Simulation summary

[TPSSh] SrGe₂ (space group Pnma, orthorhombic), point defect Ba_Sr (9-fold site), 1 in 8: calculated widest gap in the density of states around E_F = 0.879 eV, calculated energy of the lowest unoccupied state relative to the highest occupied state = 0.879 eV
[DD-r2SCANH] Zn₂SiO₄ phase II, point defect Cr_Si, 1 in 4: calculated widest gap in the density of states around E_F = 5.566 eV, calculated energy of the lowest unoccupied state relative to the highest occupied state = 5.566 eV, total spin magnetic moment of the cell = 2 Bohr magnetons, maximum atom-resolved spin moment = 1.708 Bohr magnetons; vs measured: undoped Zn2SiO4 (willemite, R-3): band gap = 5.4 eV
[HSE06] Li₂B₄O₇ (space group I4₁cd, tetragonal), point defect F_O (site 3 of 4), 1 in 28: calculated widest gap in the density of states around E_F = 3.734 eV, calculated energy of the lowest unoccupied state relative to the highest occupied state = 2.856 eV, total spin magnetic moment of the cell = 1 Bohr magnetons, maximum atom-resolved spin moment = 0.146 Bohr magnetons; vs measured: undoped Li2B4O7 (I41cd): optical gap = 7.3 eV (absorption edge)
[HSE06@PBE] cotunnite-type SnCl₂: calculated widest gap in the density of states around E_F = 3.872 eV, calculated energy of the lowest unoccupied state relative to the highest occupied state = 3.872 eV; vs measured: band gap = 3.9 eV